Q: What does DFT-PBEsol give for the (110) surface of MoB4 (Immm) (10.1 Å film)?
A: The work function is 5.13 eV.

Q: What does DFT-PBEsol give for the (100) face of Hg3In (Pmmn) (8.5 Å thin film)?
A: The work function is 4.26 eV.

Q: What does DFT-PBE give for the (0001) face of Ru (10.6 Å thin film)?
A: The work function is 4.97 eV.
As measured, it has a work function of 5.52 eV (single crystal, (0001) face, photoemission).

Q: What does DFT-PBEsol give for the (100) face of GeSiW (Cmcm) (9.3 Å thin film)?
A: The work function is 4.50 eV.

Q: What does DFT-r2SCAN give for Bi substituting for Mo in a sheet of WMoS4 (25% Bi)?
A: The work function is 5.62 eV.

Task: estimate the DFT-PBEsol result for a 2D sheet of SSeW (R3m) (N = 5 layers) (remark: doubtful).
Answer: work function 5.65 eV

Task: estimate the LAK result for the (001) surface of β-SbO2 (C2/c) (9.1 Å film).
Answer: work function 5.24 eV

Q: What does r2SCAN+rVV10 give for the (110) face of CdLiPtSn (F-43m) (9.2 Å thin film) (remark: doubtful)?
A: The work function is 4.08 eV.